According to PBEsol+DMFT, cubic VMnFeMg [F-43m, #216] has a maximum PM-phase persistent d-shell moment of 1.755 μ_B, a largest instantaneous d-shell magnetic moment of 2.519 μ_B and a quasiparticle mass enhancement of 2.620.

At the PBEsol+DMFT level, orthorhombic ScTaRu [Pmmm, #47] shows a maximum PM-phase persistent d-shell moment of 0.048 μ_B, a largest instantaneous d-shell magnetic moment of 1.468 μ_B and a quasiparticle mass enhancement of 1.024.

According to PBEsol+DMFT, hexagonal VSn [P6/mmm, #191] (ε_biax = -1% in the (10-10) plane) has a maximum PM-phase persistent d-shell moment of 0.484 μ_B, a largest instantaneous d-shell magnetic moment of 1.977 μ_B and a quasiparticle mass enhancement of 1.539.

According to PBEsol+DMFT, ThCr2Si2-type BaPd2As2 [I4/mmm, #139] has a maximum PM-phase persistent d-shell moment of 0.000 μ_B, a largest instantaneous d-shell magnetic moment of 0.710 μ_B and a quasiparticle mass enhancement of 1.022.

According to PBEsol+DMFT, hexagonal CrC2 [P6/mmm, #191] (with the lattice vectors of CrB2) has a maximum PM-phase persistent d-shell moment of 1.386 μ_B, a largest instantaneous d-shell magnetic moment of 2.356 μ_B and a quasiparticle mass enhancement of 2.648.

According to PBEsol+DMFT, monoclinic Y3Co2Sn3 [C2/m, #12] (ε_biax = -2.25% in the (001) plane) has a maximum PM-phase persistent d-shell moment of 0.147 μ_B, a largest instantaneous d-shell magnetic moment of 1.388 μ_B and a quasiparticle mass enhancement of 1.181.

According to PBEsol+DMFT, rhombohedral Co2Ru2Ni3 [R3m, #160] has a maximum PM-phase persistent d-shell moment of 1.201 μ_B, a largest instantaneous d-shell magnetic moment of 1.737 μ_B and a quasiparticle mass enhancement of 2.381.

At the PBEsol+DMFT level, C15 TiCr2 shows a maximum PM-phase persistent d-shell moment of 0.087 μ_B, a largest instantaneous d-shell magnetic moment of 1.987 μ_B and a quasiparticle mass enhancement of 1.221.

According to PBEsol+DMFT, tetragonal Gd2MoO2 [I4/mmm, #139] ([001] axis strained by +2%, remaining dimensions unchanged) has a maximum PM-phase persistent d-shell moment of 4.107 μ_B and a largest instantaneous d-shell magnetic moment of 4.216 μ_B.

At the PBEsol+DMFT level, monoclinic FePd4Ni4 [C2/m, #12] shows a maximum PM-phase persistent d-shell moment of 2.892 μ_B and a largest instantaneous d-shell magnetic moment of 3.021 μ_B.

According to PBEsol+DMFT, tetragonal Rh2CoAs [I4/mmm, #139] (with the lattice vectors of Rh2CoSb) has a maximum PM-phase persistent d-shell moment of 1.657 μ_B and a largest instantaneous d-shell magnetic moment of 1.906 μ_B.

According to PBEsol+DMFT, orthorhombic BaCaRu2O6 [Pmn21, #31] (external pressure of 2.5 GPa) has a maximum PM-phase persistent d-shell moment of 1.153 μ_B, a largest instantaneous d-shell magnetic moment of 1.834 μ_B and a quasiparticle mass enhancement of 2.381.

According to PBEsol+DMFT, RbRuO3 [R-3m] has a maximum PM-phase persistent d-shell moment of 0.283 μ_B, a largest instantaneous d-shell magnetic moment of 1.619 μ_B and a quasiparticle mass enhancement of 1.254.

According to PBEsol+DMFT, tetragonal Nb3C2 [P4/mbm, #127] has a maximum PM-phase persistent d-shell moment of 0.094 μ_B, a largest instantaneous d-shell magnetic moment of 1.681 μ_B and a quasiparticle mass enhancement of 1.072.

According to PBEsol+DMFT, CrCo2Ge [P4/mmm] (+1.6% biaxial strain in the (110) plane, other dimensions held) has a maximum PM-phase persistent d-shell moment of 3.083 μ_B and a largest instantaneous d-shell magnetic moment of 3.424 μ_B.

According to PBEsol+DMFT, orthorhombic TiRuCoAl [Pmmm, #47] has a maximum PM-phase persistent d-shell moment of 0.074 μ_B, a largest instantaneous d-shell magnetic moment of 1.560 μ_B and a quasiparticle mass enhancement of 1.242.